When an O atom (bonded to 2 In and 2 Zn; 3.25 Å from the defect) at an O vacancy (charge 0; the missing O was bonded to 1 In and 3 Zn; nearest metals Zn at 1.6 Å, In at 1.7 Å, Zn at 1.8 Å, Zn at 2.8 Å and Zn at 3.3 Å) in amorphous InGaZnO4 is calculated with HSE06 on r2SCAN geometries (remark: such values missed their lab check; a learned potential made the glass; includes a lasting rearrangement of the glass), the nuclear quadrupole coupling constant C_Q of ¹⁷O is -2.77 MHz.